Computed values

HfF4(100) with one added HfF4 unit, reaction Hf* + 4 F* + SiI4(g) → HfF3I(g) + SiFI3(g) at the added Hf atom (originally bonded to 6 F), 1.52 nm² cell by RPBE//r2SCAN+rVV10 (remark: r2SCAN+rVV10 missed its lab check on which materials etch) → net reaction energy per atom removed -0.26 eV
LaF3 (0001), reaction La* + 3 F* + 2 SiBr4(g) → La vacancy + LaFBr2(g) + 2 SiFBr3(g) at a top La atom (originally bonded to 9 F), 1.33 nm² cell by HSE06-D3(BJ)//r2SCAN+rVV10 (remark: r2SCAN+rVV10 missed its lab check on which materials etch) → net reaction energy per atom removed 4.83 eV